Crystal & Space group & Case & Functional & Result \\
\hline
BaPbZr2O6 & Cm & -1.5% biaxial strain in the (100) plane & DFT (PBEsol) & strain energy 5.867 meV atom⁻¹; mean in-plane stress (negative in compression) -4.274 GPa \\
molybdenum digermanide (MoGe$_2$) & Pnma & biaxially strained by -3% in the (001) plane & SevenNet-0 (machine-learned potential) & strain energy 22.41 meV atom⁻¹; mean in-plane stress (negative in compression) -7.322 GPa \\
ScAl$_3$O$_6$ & P$\bar{3}$m1 & biaxially strained by -1% in the (0001) plane & DFT (PBEsol) & strain energy 2.910 meV atom⁻¹; mean in-plane stress (negative in compression) -4.551 GPa \\
GeSi3O8 & C2 & +2% biaxial strain in the (100) plane & PET-OMat-S+D3(BJ) (machine-learned potential) & strain energy 1.580 meV atom⁻¹; mean in-plane stress (negative in compression) 0.881 GPa \\
MoReS2Te2 & Imm2 & +2% biaxial strain in the (010) plane, other dimensions held & DFT (PBEsol) & strain energy 8.615 meV atom⁻¹; mean in-plane stress (negative in compression) 3.107 GPa \\
η2-AlCu & C2/m & +2.4% biaxial strain in the (100) plane, other dimensions held & EAM (force field) & strain energy 16.39 meV atom⁻¹; mean in-plane stress (negative in compression) 7.240 GPa \\
YRe2SiC & Cmcm & +2% biaxial strain in the (001) plane, other dimensions held & SevenNet-0 (machine-learned potential) & strain energy 15.88 meV atom⁻¹; mean in-plane stress (negative in compression) 7.805 GPa \\
Cu2ZnSnS4 & I-42m & -1% uniaxial strain along [001] & DFT (PBE) & strain energy 0.351 meV atom⁻¹; uniaxial stress (tension positive) -0.493 GPa \\